Cs2AgGaCl6 [P4/mmm, No. 123], under 2 GPa
functional: GGA-PBE
average DOS within approximately ±0.2 eV of the Fermi level: 0.106 states/eV per atom

Zr2MoRu3Si3 [Amm2, No. 38], +2% axial strain along [100] at fixed cross-section
functional: GGA-PBEsol
average DOS within approximately ±0.2 eV of the Fermi level: 0.590 states/eV per atom
elastic strain energy: 4.936 meV atom⁻¹
uniaxial stress (+ tensile, − compressive): 5.290 GPa